Calculations on Ge diffusion along the Σ9 (221)[1-10] symmetric tilt grain boundary in fcc Al with RPBE (remark: the same calculation in r2SCAN missed its lab check) yield a segregation energy from the energetically most favorable site in bulk aluminum (negative if exothermic) of -0.23 eV.